compound & symmetry & case & method & CBM depth below vacuum [eV] \\
\hline
CdCs$_2$GeTe$_4$ (100) surface & I$\bar{4}$2m & 9.0 Å film & DFT-r2SCAN & 3.75 \\